[HSE06 + Boltzmann transport with a constant mean free path] NbRh (Pmma), r2SCAN structure, axes b < c < a (remark: not checked against measurements): three-axis-averaged transverse orbital Δρ/ρ(0) at Bℓ = 100 T nm (ℓ the mean free path) = 2.1 %, three-axis-averaged transverse orbital Δρ/ρ(0) at Bℓ = 1000 T nm (ℓ the mean free path) = 45 %, longitudinal orbital magnetoresistance Δρ/ρ at Bℓ = 100 T nm, averaged over three axes = 0.50 %, longitudinal orbital magnetoresistance Δρ/ρ at Bℓ = 1000 T nm, averaged over three axes = 8.6 %
[harmonic transition-state theory on optB88-vdW//rev-vdW-DF2] dissociation of adsorbed CNH into CN* and H* on Si-terminated t-WSi2(112) (tetragonal) (remark: the same calculation in rev-vdW-DF2 missed its lab check on barriers; the surface itself rearranges): log₁₀ of the forward rate constant kf (s⁻¹) at 200 °C = 4.7, log₁₀ of the forward rate constant kf (s⁻¹) at 300 °C = 6.4, log₁₀ of the forward rate constant kf (s⁻¹) at 400 °C = 7.7